Calculated properties

Crystal	Symmetry	System	Method	Remark	Result
clean Ru(0001)	-	pentakis(dimethylamido)tantalum adsorbed on a full inhibitor layer of acetic acid (bound by AcOH → C2H3O2* + ½ H2; 7.6 per nm²), simulation cell cross-section 1.57 nm²	rev-vdW-DF2//r2SCAN+rVV10	not checked against measurements	adsorption energy of the intact molecule, negative when bound -0.54 eV
amorphous SiO2 with 4.1 OH per nm²	-	band of the O-H stretch of OH bonded to Si (one mode per cell) at the reacting site after the step O-H* + O-Hf(NEtMe)3* → (O)2Hf(NEtMe)2* + HNEtMe (earlier: Hf(NEtMe)4 binds at O-H and loses NEtMe as HNEtMe), 1.5 nm² cell	PBEsol	such values missed their lab check in r2SCAN+rVV10; one small patch, and a learned potential made the glass; the product may have lower forms	band position (harmonic approximation) 3629 cm⁻¹
non-crystalline InGaZnO4 formed by cooling at 3 kelvin per picosecond	-	In atom (neighbours O at 2.05, 2.10, 2.15, 2.17 and 2.37 Å; nearest metal Ga at 3.03 Å; 4.1 Å from the defect) at an O vacancy holding one H (charge 0; as H on metal; the missing O was bonded to 1 In, 1 Ga and 1 Zn; nearest metals Zn at 1.7 Å, In at 2.0 Å, Ga at 2.4 Å, Ga at 3.4 Å and Ga at 3.6 Å)	HSE06 on r2SCAN geometries	not checked against measurements; a learned potential made the glass; this method's Ga and In couplings were 30 to 70% too small in two measured radicals; the isotropic part lacks core polarization; this form is never the stable one in HSE06	A_iso(¹¹⁵In) 43.7 MHz; smallest-magnitude eigenvalue of the In-115 hyperfine matrix 42.9 MHz; ¹¹⁵In HFCC (intermediate-magnitude principal component) 43.3 MHz; ¹¹⁵In hyperfine coupling tensor principal component (largest in magnitude) 44.8 MHz
surface reaction AlI(ads) → Al(ads) + I(ads) on Al/Ir-terminated IrAl(110)	-	-	r2SCAN+rVV10//rev-vdW-DF2	the same calculation in rev-vdW-DF2 missed its lab check	activation energy from the adsorbed reactant 0.65 eV; saddle-point energy with respect to the gaseous reactant -3.34 eV
β-Si3N4(0001) with 6.0 NH2 and 6.0 NH per nm²	-	etch step (*N)2(*NH)Si(NH2) + HF(g) + NH3(g) → (*N)(*NH)SiF(NH2) + *NH + NH3(g) (HF breaking the Si-N back bond (to *N), with NH3 as the proton's relay), 1.50 nm² cell	RPBE//r2SCAN+rVV10	r2SCAN+rVV10 missed its lab check on barriers	energy barrier from the adsorbed state 2.03 eV; saddle-point energy relative to the separated reactants 1.37 eV
CH3CH2C adsorbed on Si-terminated ZrSi2(021) (axes c < a < b)	-	-	RPBE//rev-vdW-DF2	the same calculation in rev-vdW-DF2 missed its lab check	energy of formation from CH4(g) and H2(g) 2.89 eV
Rh	Fm-3m	in shear on (111) along [-1-12], other stresses relaxed	r2SCAN	-	normal strain εn across the shear plane at γ = 21% 3.9 %; normal strain εn across the shear plane at γ = 24.5% 5.2 %
diamond cubic silicon	-	substitutional scandium atom, charge 0, spin 1/2, about Cs symmetry, nucleus: Si with 4 Si at 2.32 to 2.36 Å, 2.32 Å from the atom with the most spin	HSE06	sensitive to the k-mesh; rough, as it's sensitive to the k-mesh; the isotropic part lacks core polarization	weakest principal silicon-29 hyperfine coupling 2.67 MHz; ²⁹Si principal hyperfine coupling constant (intermediate in magnitude) 9.16 MHz; largest-magnitude principal component of A(²⁹Si) 12.1 MHz
bare Mo(110)	-	reaction Mo(MeCp)(CO)2(NO) → O* + C8H7MoNO2* (Mo(MeCp)(CO)2(NO) = dicarbonyl(methylcyclopentadienyl)(nitrosyl)molybdenum) at a full inhibitor layer of bis(dimethylamino)dimethylsilane (bound by SiMe2(NMe2)2 → SiC6H17N2* + ½ H2; 2.0 per nm²), less one molecule per cell,, 1.54 nm² cell	rev-vdW-DF2//r2SCAN+rVV10	not checked against measurements	ΔE_rxn (separated reactants → adsorbed products) -9.86 eV
polar orthorhombic (Pca21) Hf0.5Zr0.5O2 with Ce on 6.25% of the cation sites	-	(111) film at 0% biaxial strain, one quasi-random Hf15Zr15Ce2O64 cell	r2SCAN+rVV10	not checked against measurements	a-axis length 5.265 Å; lattice parameter b 5.072 Å; lattice constant c 5.095 Å
clean RuAl(110) slab	-	O atom (bonded to C and Ti) of intact adsorbed Ti(OMe)4, coverage 1.00 × 10¹⁴ cm⁻²	r2SCAN ΔSCF on r2SCAN+rVV10 geometries	its lab check passed, but had no case like this	binding energy Eb of the oxygen 1s level with respect to the Fermi energy after calibration to one experimental line 530.94 eV
rutile MgF2	P42/mnm	Li on Mg's site	r2SCAN with HSE06 band edges + a polaron self-interaction correction	such peaks were too low in GaN; this method missed its lab check on levels	emission maximum assuming radiative electron capture by a center of charge 0 4.49 eV